DFT results

Crystal & Symmetry & System & Theory & Remark & Isotropic part of the ⁸⁹Y hyperfine tensor [MHz] & ⁸⁹Y uniaxial hyperfine constant (A∥ − a$_{iso}$)/2 [MHz] \\
\hline
AlN & - & defect pair of a Ti substitutional on Al and an Y substitutional on Al, charge 0, spin 1/2, about Cs symmetry, nucleus: Y with 5 N at 2.16 to 2.90 Å, part of the defect, 3.14 Å from the atom with the most spin & DD-PBE0 on HSE06 geometries & hardly checked against measurements for such a metal; the isotropic part lacks core polarization & 2.02 & -0.83 \\
cubic Y2O3 & Ia-3 & Al on Y's site next to Hf on Y's site, charge 0, spin 1/2, on the Y site with 6 O at a mean 2.28 Å and the Y site with 6 O at a mean 2.28 Å, about C1 symmetry, nucleus: Y with 6 O at 2.30 to 2.36 Å, 3.77 Å from the atom with the most spin & r2SCAN on HSE06 geometries & hardly checked against measurements for such a metal; the orbital term is left out, and may be large; the isotropic part lacks core polarization & -31.9 & -3.61 \\
ZrHfO$_{4}$ & Pc & defect pair of an Al substitutional on Hf and an Y substitutional on Zr, polar orthorhombic phase, Hf and Zr in alternate (001) planes, charge -1, spin 1/2, about C1 symmetry, nucleus: Y with 7 O at 2.13 to 2.45 Å, part of the defect, 2.45 Å from the atom with the most spin & r2SCAN on HSE06 geometries & this charge is never the stable one; the isotropic part lacks core polarization & 0.94 & -0.49 \\
α-Al$_{2}$O$_{3}$ & R-3c & defect pair of a Hf substitutional on Al and an Y substitutional on Al, charge 0, spin 1/2, about C3 symmetry, nucleus: Y with 6 O at 2.09 to 2.28 Å, part of the defect, 2.82 Å from the atom with the most spin & r2SCAN on HSE06 geometries & hardly checked against measurements for such a metal; the orbital term is left out, and may be large; the isotropic part lacks core polarization & -12.4 & -0.88 \\